First-principles data

Compound; Symmetry; measured; Functional; Result
BaLaIO6; P312, no. 149; -; r2SCAN shifted to the HSE06 gap; "RI at 589 nm (polarization ⊥ c) 1.85; refractive index at 589 nm for light polarized along c 1.76"
CsSb(SO4)2; P212121; -; r2SCAN shifted to the HSE06 gap; "index of refraction along a at a wavelength of 589 nm 1.76; refractive index n_b at 589 nm 1.74; refractive index at 589 nm for light polarized along c 1.71"
plutonium(III) chloride; R-3, no. 148; -; r2SCAN+rVV10 shifted to the HSE06 gap; "RI at 589 nm (polarization ⊥ c) 1.78; refractive index at 589 nm for light polarized along c 1.69"
TlGd(PO4)2; I-4m2; -; r2SCAN shifted to the HSE06 gap; "RI at 589 nm (polarization ⊥ c) 1.87; refractive index at 589 nm for light polarized along c 1.92"
C42H30N2O2; P-1, no. 2; -; r2SCAN+rVV10 shifted to the HSE06 gap; "refractive index at 589 nm at 38° to the c axis 1.72; index of refraction at 58° to the b-axis for a wavelength of 589 nm 2.14; index of refraction at 38° to the b-axis for a wavelength of 589 nm 2.23"
LiAg2PdBr6; P1, no. 1; -; r2SCAN+rVV10 shifted to the HSE06 gap; "index of refraction at 8° to the a-axis for a wavelength of 589 nm 1.85; refractive index at 589 nm at 27° to the c axis 2.46; index of refraction at 36° to the b-axis for a wavelength of 589 nm 2.55"
Ba2TiOF6; Cc, no. 9; -; r2SCAN shifted to the HSE06 gap; "refractive index at 589 nm normal to the bc plane 1.61; refractive index n_b at 589 nm 1.62; refractive index at 589 nm for light polarized along c 1.77"
tin(IV) dichloride difluoride; P-1, no. 2; -; r2SCAN+rVV10 shifted to the HSE06 gap; "index of refraction at 33° to the a-axis for a wavelength of 589 nm 1.58; RI (λ = 589 nm, ⊥ ab plane) 1.67; index of refraction at 43° to the b-axis for a wavelength of 589 nm 1.78"
Na2SmAcTe4; P2/m, no. 10; -; r2SCAN+rVV10 shifted to the HSE06 gap; "refractive index at 589 nm normal to the bc plane 2.73; refractive index at 589 nm for light polarized along c 2.95; refractive index n_b at 589 nm 2.95"
FeIn(BO3)2; R-3, no. 148; -; r2SCAN+U shifted to the HSE06 gap; "RI at 589 nm (polarization ⊥ c) 1.98; refractive index at 589 nm for light polarized along c 1.89"
Pb2(C2O4)Cl2; C2/m; -; r2SCAN shifted to the HSE06 gap; "index of refraction at 27° to the a-axis for a wavelength of 589 nm 2.00; refractive index n_b at 589 nm 2.09; refractive index at 589 nm at 21° to the c axis 2.17"
C14H7N3O6; P2/c, no. 13; -; r2SCAN+rVV10 shifted to the HSE06 gap; "refractive index at 589 nm nearly normal to the ab plane 1.72; index of refraction at 6° to the a-axis for a wavelength of 589 nm 1.90; refractive index n_b at 589 nm 2.08"
BiRuS; P21/c; -; r2SCAN shifted to the HSE06 gap; "refractive index n_b at 589 nm 4.86; index of refraction at 52° to the a-axis for a wavelength of 589 nm 4.84; refractive index at 589 nm at 30° to the c axis 5.61"
Sr18Co12O35; P1, no. 1; -; r2SCAN+U shifted to the HSE06 gap; "refractive index at 589 nm at 30° to the c axis 2.16; index of refraction at 60° to the b-axis for a wavelength of 589 nm 2.21; index of refraction along a at a wavelength of 589 nm 2.31"
Ca4SiN4; P21/c; -; r2SCAN shifted to the HSE06 gap; "index of refraction at 12° to the a-axis for a wavelength of 589 nm 2.32; refractive index n_b at 589 nm 2.37; refractive index at 589 nm at 14° to the c axis 2.42"
TlPdPaS3; Cmcm, no. 63; -; r2SCAN+rVV10 shifted to the HSE06 gap; "index of refraction along a at a wavelength of 589 nm 3.42; refractive index n_b at 589 nm 3.26; refractive index at 589 nm for light polarized along c 4.13"
Y2BiGaS6; P21/m, no. 11; -; r2SCAN shifted to the HSE06 gap with spin–orbit coupling; "index of refraction at 8° to the a-axis for a wavelength of 589 nm 2.70; refractive index at 589 nm nearly normal to the ab plane 2.76; refractive index n_b at 589 nm 2.91"
Pb2GeBr6; P-31m; -; r2SCAN+rVV10 shifted to the HSE06 gap; "RI at 589 nm (polarization ⊥ c) 2.42; refractive index at 589 nm for light polarized along c 2.32"
NaSrAlF6; Pna21, no. 33; -; r2SCAN shifted to the HSE06 gap; "index of refraction along a at a wavelength of 589 nm 1.40; refractive index n_b at 589 nm 1.41; refractive index at 589 nm for light polarized along c 1.41"
barium carbonate; R3m, no. 160; BaCO3 (Pnma): refractive index 1.6 (pigment); r2SCAN shifted to the HSE06 gap; "RI at 589 nm (polarization ⊥ c) 1.74; refractive index at 589 nm for light polarized along c 1.57"
Cs7Ca4(N3)15; P-1; -; r2SCAN shifted to the HSE06 gap; "refractive index at 589 nm at 51° to the c axis 1.61; index of refraction at 32° to the a-axis for a wavelength of 589 nm 1.76; index of refraction at 26° to the b-axis for a wavelength of 589 nm 2.07"
MnGeTeO6; P312, no. 149; -; r2SCAN+U shifted to the HSE06 gap; "RI at 589 nm (polarization ⊥ c) 1.97; refractive index at 589 nm for light polarized along c 1.90"
LaTiSe3; Pnma; -; r2SCAN shifted to the HSE06 gap; "index of refraction along a at a wavelength of 589 nm 3.28; refractive index n_b at 589 nm 3.76; refractive index at 589 nm for light polarized along c 3.73"
C14H28Co3N6O20P4; P-1, no. 2; -; r2SCAN+rVV10 shifted to the HSE06 gap; "refractive index at 589 nm at 40° to the c axis 1.58; index of refraction at 24° to the b-axis for a wavelength of 589 nm 1.63; index of refraction at 29° to the a-axis for a wavelength of 589 nm 1.64"
C4H14Br2N2NiO6; P21/c, no. 14; -; r2SCAN+U+rVV10 shifted to the HSE06 gap; "refractive index n_b at 589 nm 1.68; refractive index at 589 nm at 32° to the c axis 1.69; index of refraction at 11° to the a-axis for a wavelength of 589 nm 1.71"
Rb3Ac2PuTe6; C2/m, no. 12; -; r2SCAN+rVV10 shifted to the HSE06 gap; "RI (λ = 589 nm, ⊥ ab plane) 2.26; refractive index n_b at 589 nm 2.44; index of refraction along a at a wavelength of 589 nm 2.44"
Cs5OCl2F; Cmc21, no. 36; -; r2SCAN+rVV10 shifted to the HSE06 gap; "index of refraction along a at a wavelength of 589 nm 1.71; refractive index n_b at 589 nm 1.73; refractive index at 589 nm for light polarized along c 1.70"
Pb2AuI7; P-1, no. 2; -; r2SCAN+rVV10 shifted to the HSE06 gap; "refractive index at 589 nm at 39° to the c axis 2.44; index of refraction at 45° to the b-axis for a wavelength of 589 nm 2.70; index of refraction at 48° to the b-axis for a wavelength of 589 nm 3.54"
Ca4N2Se; Cmcm, no. 63; -; r2SCAN shifted to the HSE06 gap; "index of refraction along a at a wavelength of 589 nm 2.69; refractive index n_b at 589 nm 2.70; refractive index at 589 nm for light polarized along c 2.71"
C13H17ClN2O; P-1; -; r2SCAN+rVV10 shifted to the HSE06 gap; "refractive index at 589 nm at 35° to the c axis 1.61; index of refraction at 8° to the a-axis for a wavelength of 589 nm 1.74; index of refraction at 18° to the b-axis for a wavelength of 589 nm 1.84"
NaGaGe2O6; C2/c, no. 15; -; r2SCAN shifted to the HSE06 gap; "refractive index at 589 nm at 4° to the c axis 1.77; refractive index n_b at 589 nm 1.78; refractive index at 589 nm nearly normal to the bc plane 1.80"
In2SiS3; P-1; -; r2SCAN+rVV10 shifted to the HSE06 gap; "index of refraction at 33° to the a-axis for a wavelength of 589 nm 3.06; refractive index at 589 nm at 39° to the c axis 3.25; refractive index at 589 nm at 52° to the c axis 3.90"